First-principles data

Within r2SCAN with HSE06 band edges + a polaron self-interaction correction, a Ce-on-Ge substitution in quartz-type germanium(IV) oxide (at the chemical-potential limit giving the lowest formation energy, Δμ(Ce) = -8.97 eV, Δμ(Ge) = -3.08 eV (elemental references)) (remark: not converged with the cell's size; not checked against measurements) is found to have a formation energy with Fermi level at valence band top (charge +1) of 0.52 eV. Within r2SCAN with HSE06 band edges, an I-on-As substitution in cubic ordered AlSb0.125As0.875 in F-43m (ordered alloy, Wyckoff 4b, NN: 4 Al, d_avg = 2.48 Å, growth limit of lowest defect formation energy, Δμ(I) = -1.06 eV, Δμ(As) = -1.25 eV vs. elements) (remark: not converged with the cell's size; not checked against measurements) is found to have a formation energy with Fermi level at valence band top (charge +2) of 0.12 eV, a formation energy with Fermi level at valence band top (charge +1) of 1.50 eV, a formation energy with Fermi level at valence band top (charge 0) of 2.91 eV and a formation energy with Fermi level in mid gap of 1.77 eV.